Q: What does r2SCAN+rVV10 shifted to the HSE06 gap give for Cr2SeS3 (P3m1)?
A: The refractive index perpendicular to the c axis at 589 nm is 4.60 and the index of refraction for c-polarized light (589 nm) is 3.56.

Q: What does r2SCAN shifted to the HSE06 gap with spin–orbit coupling give for Cs3ICl2 (P-3m1)?
A: The refractive index perpendicular to the c axis at 589 nm is 1.66 and the index of refraction for c-polarized light (589 nm) is 1.67.

Q: What does r2SCAN shifted to the HSE06 gap give for BaGe2O2N2 (Pbcn)?
A: The real part of the refractive index for E ∥ a at 589 nm is 2.00, the refractive index along the b axis at 589 nm is 1.97 and the index of refraction for c-polarized light (589 nm) is 2.00.

Q: What does r2SCAN+U shifted to the HSE06 gap give for Fe2CeCs2O6 (R-3m)?
A: The refractive index perpendicular to the c axis at 589 nm is 2.14 and the index of refraction for c-polarized light (589 nm) is 1.89.

Task: estimate the r2SCAN shifted to the HSE06 gap result for K2BaRuO4 (I-4m2).
Answer: refractive index perpendicular to the c axis at 589 nm 2.13 and index of refraction for c-polarized light (589 nm) 1.72

Q: What does r2SCAN shifted to the HSE06 gap give for V2NaAsO8 (C2/m)?
A: The refractive index for 589 nm light polarised at an angle of 11° to the a-axis is 1.97, the refractive index along the b axis at 589 nm is 1.98 and the n (λ = 589 nm, E at 10° to c) is 2.09.

Q: What does r2SCAN+rVV10 shifted to the HSE06 gap give for AuTlCl2 (R-3m)?
A: The refractive index perpendicular to the c axis at 589 nm is 2.01 and the index of refraction for c-polarized light (589 nm) is 2.29.

Task: estimate the r2SCAN+U+rVV10 shifted to the HSE06 gap result for Cs2CaMnBr6 (P-3m1).
Answer: refractive index perpendicular to the c axis at 589 nm 1.81 and index of refraction for c-polarized light (589 nm) 1.82